First-principles data

Q: What does scalar-relativistic r²SCAN give for the Sr + Bi system (two neutral atoms in free space) (lowest-energy electronic solution found)?
A: The E_HOMO at R = 0.35 Å is -3.88 eV, the E_HOMO at R = 0.4 Å is -2.29 eV, the E_HOMO at R = 0.45 Å is -2.34 eV, the E_HOMO at R = 0.5 Å is -3.30 eV, the E_HOMO at R = 0.6 Å is -3.67 eV and the E_HOMO at R = 0.7 Å is -4.02 eV.

Task: estimate the rev-vdW-DF2//r²SCAN+rVV10 result for XeF₂ on amorphous Al₂O₃ (7.2 F per nm²) (coverage 0.90 per nm², reacted: split into Xe (unbound) and 2 × F (on Al), 2 Xe-F bonds opened) (remark: not checked against measurements; one small patch, and a learned potential made the glass; the surface is metastable, as it has a lower form; other products may be lower).
Answer: reaction energy for chemisorption from the gas, with reaction at the surface (negative = exothermic) -2.72 eV

Q: What does rev-vdW-DF2 give for the surface reaction RhHCl₂* + H* ⟶ RhCl₂* + H₂* on the Al/Rh-terminated RhAl(110) slab (remark: this method missed its lab check)?
A: The ETS − EIS, with the reactants adsorbed separately as the initial state is 0.74 eV.

Task: estimate the r²SCAN+rVV10 result for V_O at the 180° (010) domain wall in orthorhombic Pca2_1 Hf₀.₅Zr₀.₅O₂ (tetragonal pattern: kept, polar layers: in register, cation order: alternating planes along c, defect charge: +2, position in nonpolar parent cell: (0.25, 0.75, 0.25), O site coordination: 3, wall area per defect: 53 Å²) (remark: not checked against measurements; the wall slides freely from some places; the wall is held partway through a step, so it depends on the defects' spacing; uncorrected for its images' field, which can attract the wall).
Answer: binding energy of the defect to the domain wall, positive for attraction 0.584 eV

Q: What does harmonic transition-state theory on optB88-vdW//rev-vdW-DF2 give for the dissociation step *Mo(C₂H₄)Cl₃ → *MoCl₃ + *C₂H₄ on the (110) facet of Mo (remark: the same calculation in rev-vdW-DF2 missed its lab check on barriers; further bonds break past the saddle)?
A: The log10 of the forward rate constant in s⁻¹ at 200 °C is 7.1, the log10 of the forward rate constant in s⁻¹ at 300 °C is 8.2, the log10 of the forward rate constant in s⁻¹ at 400 °C is 8.9 and the log₁₀(k_−1/s⁻¹), reverse step, per site with θ = 1 for each reacting adsorbate, T = 300 °C is 12.2.

Q: What does DFT-HSE06 give for F diffusing interstitially in rhombohedral lanthanum aluminum oxide (path: the lowest for long-range travel, charge -1) (remark: not checked against measurements)?
A: The E_mig is 0.67 eV.

Task: estimate the HSE06 on r²SCAN geometries result for an O atom (bonded to 2 In and 1 Ga; 2.67 Å from the defect) at an O vacancy holding one H (charge -1; as H on metal; the missing O was bonded to 1 In, 1 Ga and 2 Zn; nearest metals Ga at 1.9 Å, Zn at 2.0 Å, In at 2.2 Å, Zn at 2.7 Å and Ga at 3.5 Å) in amorphous InGaZnO₄ with a low mass density of 5.53 g cm⁻³ (remark: such values missed their lab check; a learned potential made the glass; it may ionize in a larger cell; metals trap two of the electrons, and in HSE06 such forms are almost never as stable as charge +1).
Answer: ¹⁷O quadrupole coupling C_Q (eQV_zz/h) 4.57 MHz

Task: estimate the ωB97X-D3(BJ) result for the gas-phase protolysis CoCp(CO)2 + CH3OH → Co(CH3O)(CO)2 + CpH.
Answer: Co–C interatomic distance for the bond that reacts in the first reactant 2.06 angstrom, Co–C Mayer bond order in the first reactant (reacting bond) 2.08, Hirshfeld charge q_Co in reactant 1 0.00 e, length of the reacting H–O bond in the second reactant 0.96 angstrom and BO_Mayer(H–O) of the reacting bond in reactant 2 0.98

Q: What does HSE06 (partly with r²SCAN force constants) + T-matrix and Boltzmann transport give for In on C's site in C (space group Fd-3m) (charge +1, 2 unpaired electrons, no free-carrier scattering, 1e20 defects/cm³) (remark: the same calculation in r2SCAN missed its lab check on dopants that give free carriers; leaves out scattering by the defect's spin or reorientation; rough, as its spin state depends on the k-points)?
A: The lattice thermal conductivity κL at 200 K is 557 W/(m·K), the lattice thermal conductivity κL at 400 K is 376 W/(m·K) and the lattice thermal conductivity κL at 600 K is 358 W/(m·K).

Task: estimate the transition-state theory on rev-vdW-DF2//r²SCAN+rVV10 result for the reaction [C5H13O2Si]* + Ru(tmm)(CO)3 → [C5H13O2Si]Ru(tmm)(CO)2* + CO (Ru(tmm)(CO)3 = tricarbonyl(trimethylenemethane)ruthenium) at a full inhibitor layer of trimethoxy(propyl)silane (bound by Si(nPr)(OMe)3 + H* → SiC5H13O2* + CH4O; 1.8 per nm²), less one molecule per cell, on TiN(111) capped by 1 ML O in the next-layer N positions, with one in three O bearing H (surface cell area 1.62 nm², p = 10 Pa) (remark: not checked against measurements; with estimated vibrations).
Answer: decadic logarithm of the rate coefficient in s⁻¹ for reaction out of the adsorbed state at 250 °C -4.5

Task: estimate the r²SCAN on r²SCAN+rVV10 geometries result for a surface Cu atom (bonded to H and 8 Cu, and to Si of the adsorbate; 0.1 Å above the adsorbate-free surface's top heavy atom; Cu-Cu 2.45 to 2.68 Å, Cu-adsorbate Si 2.41 Å) beside reacted SiH4 (split into SiH2 (on Cu) and 2 × H (on Cu)) on adsorbate-free Cu (100) facet (0.99 nm⁻² coverage) (remark: other products may be lower).
Answer: atoms-in-molecules (AIM) charge on Cu in the ground state 0.08 e and atoms-in-molecules (AIM) charge on Cu with the core vacancy present and its charge counted 0.57 e

Task: estimate the DFT-r2SCAN result for the Σ49 (9-14)[11-2] symmetric tilt grain boundary in fcc Ir (remark: this method missed its lab check).
Answer: grain-boundary energy γGB 1.928 J m-2 and area-normalized excess volume 0.42 angstrom

Q: What does DFT-r2SCAN give for an O atom (bonded to 1 In and 3 Zn; 3.41 Å from the defect) at interstitial H (charge -1; as H on metal; nearest metals Zn at 1.7 Å, In at 1.8 Å, In at 2.7 Å, Zn at 3.3 Å and In at 3.4 Å) in amorphous In-Ga-Zn oxide (In:Ga:Zn = 1:3:6) (remark: such values missed their lab check; a learned potential made the glass; usually not the lowest form at this charge)?
A: The ¹⁷O quadrupole coupling C_Q (eQV_zz/h) is -1.95 MHz and the EFG asymmetry parameter η is 0.39.

Task: estimate the HSE06-D3(BJ)//r²SCAN+rVV10 with a ωB97M-V cluster correction result for the etch step (*Ge)2(*SiF)GeF + F(g) → (*Ge)(*SiF)GeF2 + *Ge• (F• breaking the Ge-Ge back bond) on Si₀.₅Ge₀.₅(100)-(2×1) with its dimer atoms each bearing one F (A = 1.22 nm² per surface cell) (remark: not checked against measurements; its electronic state is in doubt; one random arrangement of the alloy).
Answer: reaction energy relative to the separated reactants -2.97 eV

Task: estimate the DFT-PBEsol result for zinc-blende-type AlN alloyed with Ca and Ge at cation fractions of 8.33% and 8.33%, respectively (unstressed, disorder represented by a single Al₄₀Ca₄Ge₄N₄₈ quasirandom cell) (remark: not checked against measurements).
Answer: energy relative to the wurtzite-type (B4) structure 30.3 meV per formula unit

Q: What does scalar-relativistic ωB97M-V give for an isolated pair of neutral Ne and V atoms (lowest electronic state found, classical scattering by the repulsive part of the potential, by centre-of-mass energy) (remark: not checked against measurements)?
A: The momentum transfer cross-section σmt at a collision energy of 100 eV is 2.56 Å², the momentum transfer cross-section σmt at a collision energy of 300 eV is 1.36 Å², the momentum transfer cross-section σmt at a collision energy of 1000 eV is 0.655 Å² and the momentum transfer cross-section σmt at a collision energy of 3000 eV is 0.284 Å².

Q: What does ωB97M-V/SMD//B3LYP-D4 give for Hf–O bond cleavage in Hf(OH)₃-OHf(OH)₃ (a cluster model of HfO₂) by aqueous NH₂OH attacking through its O atom (1 M etchant, 3 more waters treated explicitly, bond from the metal to the incoming group forms first) (remark: this method missed its lab check; includes the metal's uptake of water; the metal may hold too few waters; forms with a further bridge, which can be much lower, were left out)?
A: The ΔE_elec of the product complex vs. separated reactants is -141.0 kJ mol⁻¹.

Q: What does PBEsol on rescaled r²SCAN geometries give for a freestanding 1.82-nm-thick (110)-oriented thin film of nickel monoaluminide (space group Pm3̄m) (slab of 9 atomic layers, ordered H adlayer (8.6 atoms/nm²) on the top surface, 300 K, transport along [11̄0]) (remark: not checked against measurements)?
A: The ballistic-limit G/W (chemical potential shift Δμ = -0.2 eV) is 15.8 G₀/nm, the ballistic-limit G/W (chemical potential shift Δμ = -0.1 eV) is 16.2 G₀/nm, the ballistic-limit G/W (chemical potential shift Δμ = +0.1 eV) is 17.9 G₀/nm and the ballistic-limit G/W (chemical potential shift Δμ = +0.2 eV) is 18.2 G₀/nm.

Task: estimate the binary-encounter-Bethe (BEB) theory on Hartree-Fock orbitals with an ωB97M-V threshold result for gaseous Mo(C6H6)(CO)3 (name: (benzene)tricarbonylmolybdenum) (remark: not checked against measurements; Hartree-Fock's electronic state may differ from DFT's).
Answer: Maxwellian electron-impact ionization rate coefficient at Te = 2 eV 1.6e-15 m³/s, Maxwellian electron-impact ionization rate coefficient at Te = 3 eV 8.4e-15 m³/s, Maxwellian electron-impact ionization rate coefficient at Te = 5 eV 4e-14 m³/s and Maxwellian electron-impact ionization rate coefficient at Te = 10 eV 1.8e-13 m³/s

Q: What does r²SCAN+rVV10 with HSE06 band edges give for As in an interstitial position (Asᵢ) in trigonal tellurium (remark: a lower state may be missing; a charge may not be stable; a further charge may be stable; this method missed its lab check)?
A: The maximum stable charge state, q_max is 3 e.

Q: What does scalar-relativistic MP2 give for the Li + Mg system (two neutral atoms in free space) (lowest-energy state found, with respect to the isolated atoms) (remark: not checked against measurements)?
A: The interatomic potential at 0.05 Å is 7509.4 eV, the interatomic potential at 0.07 Å is 4827.7 eV, the interatomic potential at 0.1 Å is 2909.2 eV, the interatomic potential at 0.125 Å is 2056.9 eV, the interatomic potential at 0.15 Å is 1516.6 eV and the interatomic potential at 0.2 Å is 901.1 eV.

Task: estimate the DFT-PBEsol result for the open [112̄] step on the (111) surface of aluminium (space group Fm3̄m) (stepped (465) face without reconstruction, monolayer steps, 14.2 Å terrace width, 11-coordinate Al atom counting bonds up to 3.41 Å).
Answer: outward displacement from the bulk position normal to the vicinal surface 0.06 angstrom and average bond length change relative to bulk 0.6 %

Q: What does DFT-HSE06 give for H interstitial in amorphous In-Ga-Zn-O (In:Ga:Zn = 2:3:1) (simulation cell of 174 atoms, sample ID 4, Fermi level at the conduction band bottom, energies vs. ½H₂) (remark: a learned potential made the glass; not checked against measurements)?
A: The site-minimum formation energy, charge +1 is -1.07 eV and the energy of formation at the most favourable site (charge -1, only the hydride included at -1) is 0.71 eV.

Task: estimate the r²SCAN-D4//ωB97X-D3(BJ) result for gaseous TiCp2Me (name: bis(cyclopentadienyl)(methyl)titanium) (remark: not checked against measurements).
Answer: vertical IE 6.18 eV, ionization energy (adiabatic) 6.17 eV, EA_vert 0.17 eV, adiabatic electron affinity 0.39 eV and anion VDE 0.40 eV